Calculated properties

## substitutional nitrogen (N_O) near the interface in an amorphous Al2O3-on-InGaZn4O7 stack, both layers amorphous, 0.3 Å into the amorphous Al2O3 from interface 1, at a site bonded to 1 Al + 1 Ga + 2 Zn
DFT-r2SCAN results
remark: one site in one model; a metastable level in HSE06; the glass itself may hold the carrier; includes a wider rearrangement of the stack; the same calculation in HSE06 missed its lab check
0/-1 trap level above the valence band edge of amorphous InGaZn4O7: 0.52 eV